{"formula": "AgLi2F6", "sg": "P-421m", "xc": "SevenNet-0 (machine-learned potential)", "E − E(P42/mnm ordering) [meV per atom]": 101.0}
{"formula": "MgTa2O6", "sg": "Cmmm", "xc": "RPBE", "remark": "doubtful: it includes the strain energy of another functional's geometry", "E − E(P42/mnm ordering) [meV per atom]": 47.33}
{"formula": "Nb2MgO6", "sg": "Cmmm", "xc": "PBEsol", "remark": "doubtful: it includes the strain energy of another functional's geometry", "E − E(P42/mnm ordering) [meV per atom]": 34.55}
{"formula": "VCr2O6", "sg": "Cmmm", "xc": "r2SCAN", "remark": "doubtful: it includes the strain energy of another functional's geometry", "E − E(P42/mnm ordering) [meV per atom]": 4.696}
{"formula": "MgAs2O6", "sg": "Cmmm", "xc": "r2SCAN", "remark": "doubtful: it includes the strain energy of another functional's geometry", "E − E(P42/mnm ordering) [meV per atom]": 39.17}